Computed values

With r²SCAN with spin-orbit coupling, by independent particles and with the shift to HSE06's gap, we obtain for Cd7Zn8SnTe12Se4 (P1) (gap: HSE06, wavelength: 589, thickness: 500) (remark: rough) an absorption coefficient at 589 nm with spin-orbit coupling of 3.92 per μm.